Simulation summary

Within B2GP-PLYP-D3(BJ)//ωB97X-D3(BJ), the EI fragmentation SnF + e⁻ → F⁺ + Sn + 2e⁻ in the gas phase (remark: not checked against measurements; an atom's spin-orbit lowering may be too small) is found to have a thermochemical threshold energy at 0 K of 22.27 eV.
Within r²SCAN-D4//ωB97X-D3(BJ), the gas-phase ion-pair formation e⁻ + HfCl(OMe) → HfCl⁺ + OCH3⁻ + e⁻ (remark: not checked against measurements; the spin-orbit correction may lower a closed shell slightly too much) is found to have a thermochemical threshold energy at 0 K of 10.72 eV.
Within ωB97M-V//ωB97X-D3(BJ), the gas-phase ion-pair formation e⁻ + ZnMe(OCH2CF3) → ZnMe⁺ + OCH2CF3⁻ + e⁻ (remark: not checked against measurements) is found to have a thermochemical threshold energy at 0 K of 8.78 eV.
Within r²SCAN-D4//ωB97X-D3(BJ), the gas-phase dissociative ionization e⁻ + AlEtCl → AlEt⁺ + Cl + 2 e⁻ (remark: not checked against measurements) is found to have a thermochemical threshold energy at 0 K of 11.26 eV.
Within PBE0-D3(BJ)//ωB97X-D3(BJ), the gas-phase ion-pair formation e⁻ + Mo(MeCp)(CO) → Mo(MeCp)⁻ + CO⁺ + e⁻ (remark: not checked against measurements; a ground state's spin is unsure) is found to have a thermochemical threshold energy at 0 K of 15.46 eV.
the gas-phase dissociative ionization e⁻ + Hf(NMe2)(OH)3 → Hf(NMe2)(OH)2 + OH⁺ + 2 e⁻ was studied in r²SCAN-D4//ωB97X-D3(BJ) (remark: not checked against measurements), where its thermochemical threshold energy at 0 K equals 18.46 eV.
Within r²SCAN-D4//ωB97X-D3(BJ), the gas-phase ion-pair formation e⁻ + SbCl2(OEt) → SbCl2⁻ + OEt⁺ (rearranged) + e⁻ (remark: not checked against measurements; a ground state's spin is unsure) is found to have a thermochemical threshold energy at 0 K of 7.63 eV.
the gas-phase ion-pair formation e⁻ + BMe3(NH3) → BMe2(NH3)⁺ + CH3⁻ + e⁻ was studied in CCSD(T)//ωB97X-D3(BJ) (remark: not checked against measurements), where its thermochemical threshold energy at 0 K equals 8.69 eV.
the gas-phase electron-impact dissociative ionization WClBr2 + e⁻ → Cl⁺ + WBr2 + 2e⁻ was studied in B2GP-PLYP-D3(BJ)//ωB97X-D3(BJ) (remark: not checked against measurements), where its thermochemical threshold energy at 0 K equals 17.39 eV.
the gas-phase dissociative ionization e⁻ + Zn(OtBu) → Zn⁺ + OtBu + 2 e⁻ was studied in B2GP-PLYP-D3(BJ)//ωB97X-D3(BJ) (remark: not checked against measurements), where its thermochemical threshold energy at 0 K equals 10.65 eV.
the gas-phase dissociative electron attachment e⁻ + BMe2(PH3) → BMe(PH3) + CH3⁻ was studied in CCSD(T)//ωB97X-D3(BJ) (remark: not checked against measurements; a ground state's spin is unsure), where its thermochemical threshold energy at 0 K equals 3.86 eV.
the gas-phase dissociative electron attachment e⁻ + HNEt2 → CH3CH2NHCH2 + CH3⁻ (parent molecule: diethylamine) was studied in r²SCAN-D4//ωB97X-D3(BJ) (remark: not checked against measurements), where its thermochemical threshold energy at 0 K equals 3.24 eV.
the gas-phase dissociative electron attachment e⁻ + BH2(NHMe) → BH2⁻ + NHMe was studied in r²SCAN-D4//ωB97X-D3(BJ) (remark: not checked against measurements; a ground state's spin is unsure), where its thermochemical threshold energy at 0 K equals 5.07 eV.
Within PBE0-D3(BJ)//ωB97X-D3(BJ), the BCl$_{2}$⁻ + NH$_{2}$ channel of dissociative attachment to BCl$_{2}$(NH$_{2}$) in the gas phase (remark: not checked against measurements) is found to have a thermochemical threshold energy at 0 K of 4.48 eV.
the gas-phase dissociative ionization e⁻ + SeO2Br → SeOBr⁺ + O + 2 e⁻ was studied in r²SCAN-D4//ωB97X-D3(BJ) (remark: not checked against measurements), where its thermochemical threshold energy at 0 K equals 12.06 eV.
Within CCSD(T)//ωB97X-D3(BJ), F⁻ formation from gaseous GaF(NH$_{2}$) by electron-induced ion-pair dissociation, leaving Ga(NH$_{2}$)⁺ (remark: not checked against measurements) is found to have a thermochemical threshold energy at 0 K of 8.75 eV.
Within CCSD(T)//ωB97X-D3(BJ), the gas-phase dissociative ionization e⁻ + SnH2Me → SnHMe⁺ (rearranged) + H + 2 e⁻ (remark: not checked against measurements) is found to have a thermochemical threshold energy at 0 K of 9.20 eV.
the gas-phase dissociative electron attachment e⁻ + InCl(NEt2) → In(NEt2)⁻ + Cl was studied in B2GP-PLYP-D3(BJ)//ωB97X-D3(BJ) (remark: not checked against measurements), where its thermochemical threshold energy at 0 K equals 2.32 eV.
Within r²SCAN-D4//ωB97X-D3(BJ), the dissociative attachment process e + MgI(OH) → I⁻ + Mg(OH) in the gas phase (remark: not checked against measurements) is found to have a thermochemical threshold energy at 0 K of 0.40 eV.
H⁻ formation from gaseous GeHBr$_{3}$ by electron-induced ion-pair dissociation, leaving GeBr$_{3}$⁺ was studied in CCSD(T)//ωB97X-D3(BJ) (remark: not checked against measurements), where its thermochemical threshold energy at 0 K equals 10.57 eV.
the gas-phase dissociative ionization e⁻ + AlCl2(dmae) → AlCl(dmae) + Cl⁺ + 2 e⁻ (dmae: 2-dimethylaminoethoxo) was studied in PBE0-D3(BJ)//ωB97X-D3(BJ) (remark: not checked against measurements), where its thermochemical threshold energy at 0 K equals 18.25 eV.
the gas-phase ion-pair formation e⁻ + WF2Cl2 → WF2Cl⁺ + Cl⁻ + e⁻ was studied in ωB97M-V//ωB97X-D3(BJ) (remark: not checked against measurements; a ground state's spin is unsure), where its thermochemical threshold energy at 0 K equals 8.56 eV.
the gas-phase ion-pair formation e⁻ + SbMe3 → SbMe2⁺ + CH3⁻ + e⁻ was studied in ωB97M-V//ωB97X-D3(BJ) (remark: not checked against measurements), where its thermochemical threshold energy at 0 K equals 9.93 eV.
the gas-phase ion-pair formation e⁻ + PhCOOH → Ph⁺ + HOCO⁻ + e⁻ (parent molecule: benzoic acid) was studied in B2GP-PLYP-D3(BJ)//ωB97X-D3(BJ) (remark: not checked against measurements), where its thermochemical threshold energy at 0 K equals 11.39 eV.
the gas-phase ion-pair formation e⁻ + WCp(CO)2(NO) → WCp(CO)(NO)⁻ + CO⁺ + e⁻ was studied in PBE0-D3(BJ)//ωB97X-D3(BJ) (remark: not checked against measurements), where its thermochemical threshold energy at 0 K equals 15.19 eV.
Within CCSD(T)//ωB97X-D3(BJ), the EI fragmentation PbH + e⁻ → H⁺ + Pb + 2e⁻ in the gas phase (remark: not checked against measurements; an atom's spin-orbit lowering may be too small) is found to have a thermochemical threshold energy at 0 K of 15.54 eV.
Within CCSD(T)//ωB97X-D3(BJ), the gas-phase dissociative ionization e⁻ + OsOCl2 → OsCl2 + O⁺ + 2 e⁻ (remark: not checked against measurements; a large triples correction) is found to have a thermochemical threshold energy at 0 K of 19.22 eV.
Within r²SCAN-D4//ωB97X-D3(BJ), the gas-phase ion-pair formation e⁻ + Si(iPr)Cl2 → Si(iPr)Cl⁺ + Cl⁻ + e⁻ (remark: not checked against measurements) is found to have a thermochemical threshold energy at 0 K of 8.04 eV.
Within r²SCAN-D4//ωB97X-D3(BJ), the dissociative attachment process e + WO$_{2}$S → O⁻ + WOS in the gas phase (remark: not checked against measurements; a ground state's spin is unsure) is found to have a thermochemical threshold energy at 0 K of 5.07 eV.
the gas-phase dissociative ionization e⁻ + BMe(NEtMe) → B(NEtMe) + CH3⁺ + 2 e⁻ was studied in CCSD(T)//ωB97X-D3(BJ) (remark: not checked against measurements), where its thermochemical threshold energy at 0 K equals 12.62 eV.
the gas-phase dissociative ionization e⁻ + SiCl2(py) → SiCl2⁺ + pyridine + 2 e⁻ (py: pyridine) was studied in r²SCAN-D4//ωB97X-D3(BJ) (remark: not checked against measurements), where its thermochemical threshold energy at 0 K equals 10.41 eV.
Within B2GP-PLYP-D3(BJ)//ωB97X-D3(BJ), the gas-phase dissociative electron attachment e⁻ + ZnMe(iPr) → Zn(iPr)⁻ + CH3 (remark: not checked against measurements) is found to have a thermochemical threshold energy at 0 K of 2.17 eV.